Computed values

near-interface N_O plus H in an a-HfO2/a-InGaZn4O7 stack, 2.7 Å from interface 1 on the amorphous InGaZn4O7 side; HSE06 (remark: one site in one model; includes a wider rearrangement of the stack; the passivant doesn't stay bonded at the defect; binding against interstitial H probably comes from the glass's unlike sites, not an attraction; not checked against measurements); binding energy (positive if bound) relative to interstitial H 5.8 Å into the amorphous InGaZn4O7 (Fermi level at mid-gap of amorphous InGaZn4O7): 0.59 eV